Within r2SCAN on HSE06 geometries, a pair made of Ge replacing Si and Sn replacing Si in α-quartz SiO$_2$ (charge -1, spin 1/2, about C1 symmetry, nucleus: O with 1 Si at 1.61 Å and 1 Ge at 1.75 Å, 3.33 Å from the atom with the most spin) (remark: a lower, rearranged state exists) is found to have an electric quadrupole interaction constant eQV_zz/h of O-17 of -6.15 MHz and a N↑ − N↓ in the atom's Voronoi cell of 0.035 electrons.
The etch step (*Ge)SiH2Cl + H2O(g) → *GeH + SiH2Cl(OH)(g) (H2O breaking the last Si-Ge back bond) on Ge(111), with one H on each top Ge atom (1.25 nm² cell) was studied in transition-state theory on HSE06-D3(BJ)//r2SCAN+rVV10 with a ωB97M-V cluster correction (remark: r2SCAN+rVV10 missed its lab check on barriers), where its log₁₀[r(1 Torr, 25 °C)/s⁻¹] for reaction from the gas phase (r per free site) equals -17.4, its log₁₀[r(1 Torr, 250 °C)/s⁻¹] for reaction from the gas phase (r per free site) equals -9.3, its log₁₀[r(1 Torr, 600 °C)/s⁻¹] for reaction from the gas phase (r per free site) equals -4.9 and its log10 of the forward rate constant (s⁻¹) at 25 °C, starting from the adsorbed reactant equals -10.6.
the gas-phase dissociative electron attachment e⁻ + Si(OH)(OMe)3 → Si(OH)(OMe)2 + OCH3⁻ was studied in CCSD(T)//ωB97X-D3(BJ) (remark: not checked against measurements), where its thermochemical threshold at 0 K equals 3.88 eV.
Within r2SCAN+rVV10, Ca/Si co-substituted GaN in the layered hexagonal phase, kept flat, with cation-site fractions of 8.33% and 8.33%, respectively (pinned to the wurtzite polymorph's (0001) surface mesh, biaxial in-plane strain of 0%, cation disorder from a single Ga$_{40}$Ca$_4$Si$_4$N$_{48}$ SQS) (remark: not checked against measurements) is found to have a relative energy with respect to the wurtzite film of 547.3 meV per formula unit.
antipolar orthorhombic (Pbca) HfO2 with Si on 3.12% of the cation sites and Ce on 3.12% of the cation sites (stress-free, one quasi-random Hf30SiCeO64 cell) was studied in DFT (LDA) (remark: not checked against measurements), where its ΔE relative to the polar Pca2_1 phase equals -2.8 meV per formula unit.
The band of the bend of OH bonded to two Hf (the lower in wavenumber of 2 such; 3 modes per cell) at the reacting site before the step O-H* + O-MoO2Cl* → (O)2MoO2* + HCl (earlier: MoO2Cl2 binds at O-H and loses Cl as HCl) on hydroxylated (001)-oriented monoclinic HfO$_2$ surface with 7.6 × 10¹⁴ bridging OH/cm² (1.1 nm² surface cell) was studied in rev-vdW-DF2 (remark: not checked against measurements), where its IR band intensity per simulation cell (electric field along the surface normal) equals 21 km/mol.
Within DFT-r2SCAN, Fe replacing Ti in anatase TiO$_2$ (net spin moment: 5 μB for charge -1, 4 μB for charge -2) (remark: one charge would lose its carrier to a band; depends on the cell's size; this method missed its lab check) is found to have a (-1/-2) thermodynamic transition level above the valence band edge of 2.72 eV and a (-1/-2) thermodynamic transition level below the conduction band edge of -0.19 eV.
one Ir ad-atom on Ir(111), θ_C = 1/4 was studied in transition-state theory on PBEsol with r2SCAN+rVV10's prefactor (remark: not checked against measurements; the added element's arrangement is assumed), where its adatom hop rate per path along the easy diffusion direction at 25 °C equals 1.6e-19 s⁻¹, its adatom hop rate per path along the easy diffusion direction at 100 °C equals 3.4e-13 s⁻¹, its adatom hop rate per path along the easy diffusion direction at 250 °C equals 5.6e-06 s⁻¹ and its adatom hop rate per path along the easy diffusion direction at 400 °C equals 0.056 s⁻¹.
Within r2SCAN+rVV10 on rev-vdW-DF2 geometries, an ordered monolayer of the amine C18H39N (R-NH2 → RNH2*, R = octadecyl) on clean Ag(111) (remark: this kind of calculation missed its lab check; at one density or more, not every molecule is bonded to the surface) is found to have a packing density with the lowest energy per molecule among 3.97, 4.63 and 5.56 of 5.56 molecules/nm².
Within LAK on r2SCAN geometries, an O atom (bonded to 1 In, 2 Ga and 1 Zn; 3.84 Å from the defect) at an O vacancy with one H 2.5 Å away (charge +1; as H on metal; the missing O was bonded to 3 Ga; the metals nearest to the vacant site are Ga at 1.8 Å, Ga at 2.2 Å, Ga at 2.3 Å, Zn at 2.8 Å and Ga at 3.1 Å) in a-In–Ga–Zn–O with cation ratio In:Ga:Zn = 1:4:1 (remark: such values missed their lab check; a learned potential made the glass) is found to have a ¹⁷O NMR quadrupolar coupling parameter C_Q of -2.34 MHz.
Within rev-vdW-DF2, the reaction AlCpI2* → AlI2* + (Cp)* on Al-terminated Ni2Al3(10-11) (remark: this method missed its lab check; an adsorbate's ring lies on the surface, and has nearly left its metal) is found to have an energy barrier for the surface reaction from the adsorbed initial state of 0.55 eV.
H interstitial near the interfaces of ZrO$_2$ on SiO$_2$ on Si(001) (0.7 Å into amorphous SiO$_2$ from interface 2, the first SiO$_2$/ZrO$_2$ interface, bonded to 1 O at charge +1 and to 1 Zr at charge -1) was studied in DFT-HSE06 (remark: one site in one model; its depth differs with its charge), where its net spin magnetic moment in charge state -1 equals 0.00 Bohr magnetons, its minimum bond length at the H atom (H–Zr bond), charge state -1 equals 1.834 angstrom and its atomic charge of H in the intrinsic atomic orbital basis, charge state -1 equals -0.28 e.